Simulation summary

OH-terminated α-cristobalite SiO₂(101), 4.9 single SiOH/nm², reaction O-SiMe3* + O3 → O-SiMe2(CH2-OOOH)* (oxidant's insertion; following O-H* + SiMe3(NMe2) → O-SiMe3* + HNMe2; the grafted Si is bonded to one O of the surface), surface supercell of 1.63 nm²
functional: rev-vdW-DF2//r2SCAN+rVV10
remark: not checked against measurements; a spin crossing wasn't calculated; one determinant describes ozone poorly
energy barrier measured from the adsorbed state: 0.77 eV
TS energy vs. separated reactants: 0.50 eV
activation energy of the reverse reaction: 2.27 eV
overall barrier height, largest energy difference between any state and a later, higher one: 0.82 eV

amorphous Si₃N₄ surface bearing 4.3 fluorine atoms and 4.3 NH groups per square nanometer, etch step (*N)SiF3 + HCl(g) → *NH + SiClF3(g) (HCl breaking the last Si-N back bond; once the site has reacted with 2 HF), Si center with bond distances of 1.57, 1.57 and 1.58 Å to F and 1.68 Å to N before reaction, 1.68 Å bond cleaved, 1.16 nm² simulation cell
functional: rev-vdW-DF2//r2SCAN+rVV10
remark: r2SCAN+rVV10 missed its lab check on barriers; its edge-sharing tetrahedra may be unusually reactive; one patch of a glass that a learned potential made; one site of one small amorphous model; the reference surface relaxed to a lower form; the surface is metastable, as it has a lower form
activation energy E_a with respect to the adsorbed reactant state: 0.95 eV
E_TS (relative to separated reactants): 0.63 eV
backward barrier from the surface-bound products: 0.82 eV

a-Al₂O₃ (7.2 OH/nm²), reaction O-H* + Mo(PhEt)2 → O-Mo(PhEt)(PhEt·H)* (Mo(PhEt)2 = bis(ethylbenzene)molybdenum) at a full inhibitor layer of ethanol (bound by EtOH + OH* → C2H5O* + H2O; 5.4 per nm²), less one molecule per cell,, supercell area of 1.11 nm²
functional: rev-vdW-DF2//r2SCAN+rVV10
remark: not checked against measurements; a spectator ligand has slipped on or left its metal; an unconfirmed saddle; crowded by its periodic images; one patch of a glass that a learned potential made; the slab has a lower form
reaction barrier from the adsorbed state: 2.68 eV

clean germanium-terminated silicon (001) surface, 2×1, reaction In (second layer) + Ge (top layer) → In (top layer) + Ge (second layer) (direct exchange between the top two layers; the two bonded atoms swap places directly, with no adatom or vacancy to help), surface supercell of 2.36 nm²
functional: rev-vdW-DF2//r2SCAN+rVV10
remark: not checked against measurements
energy barrier: 0.65 eV
activation energy of the reverse reaction: 1.30 eV

otherwise H-covered Si(110), reaction Si3H8(g) → Si2H5* + SiH3* (dissociative adsorption) at two bonded surface atoms (bare Si and bare Si), 1.25 nm² cell
functional: r2SCAN+rVV10
remark: this method missed its lab check on barriers; a lower path may exist
energy barrier measured from the adsorbed state: 0.41 eV
TS energy vs. separated reactants: -0.21 eV
activation energy of the reverse reaction: 2.34 eV
overall barrier height, largest energy difference between any state and a later, higher one: 0.41 eV

otherwise clean Ge(001)-2×1, with its top layer of Si, reaction H* + H* → H2(g) (recombinative desorption) at neighbouring atoms of two dimers in one row (Si-H and Si-H), 2.56 nm² cell
functional: HSE06-D3(BJ)//r2SCAN+rVV10
remark: r2SCAN+rVV10 missed its lab check on barriers; a bare dimer is flat rather than buckled in some state; a state with two lone dangling bonds may have a lower, spin-polarized form
energy barrier: 2.25 eV
backward barrier from the adsorbed products: 0.23 eV

AlN (10-10) surface, NH₂:Al = 1:1 and H:N = 1:1 in the top layer, NH₂ on Al and H on N, reaction N-H* + N-AlCl2* → (N)2AlCl* + HCl (later ligand exchange; following N-H* + AlCl3 → N-AlCl2* + HCl; the grafted Al is bonded to one N and two NH2 of the surface), surface supercell of 0.93 nm²
functional: RPBE//r2SCAN+rVV10
remark: r2SCAN+rVV10 missed its lab check on barriers; may be largely strain; other bonds change too; the saddle may be that of another motion
energy barrier: 1.70 eV
backward barrier from the adsorbed products: 0.36 eV
overall kinetic barrier for reaction and desorption (largest cumulative climb between any state and a later one): 2.25 eV

a-SiOCN containing 11 at.% H (Si₄₀O₄₀N₁₈C₁₀H₁₄ cell), reaction Si-C + NH3 → Si-NH2 + H-C of one molecule with one Si-C bond, arithmetic mean across 3 typical bonds
functional: r2SCAN+rVV10
remark: barely checked against measurements; the glass is a bond-switching model; probably about 0.2 eV too low, to judge by coupled cluster on molecules; at some sites it includes the molecule's move from another atom, where it may react more easily
reaction barrier measured from the molecule's most stable state beside the bond: 2.61 eV